{"formula": "Sr2SiSe5", "sg": "Cm", "xc": "DFT (PBEsol)", "remark": "doubtful", "static permittivity": 18.5}
{"formula": "Ga2Co3Ge", "sg": "Cmmm", "xc": "DFT (PBEsol)", "remark": "without LO-TO splitting", "top optical phonon [cm⁻¹]": 266}
{"formula": "Zn3HgS2Se2", "sg": "Pmm2", "xc": "rSCAN", "volume [Å³ per atom]": 22.6}
{"formula": "LaAgGa2", "sg": "R-3m", "xc": "DFT-LDA", "remark": "doubtful: it includes the strain energy of another functional's geometry", "energy of formation [eV per atom]": -0.47}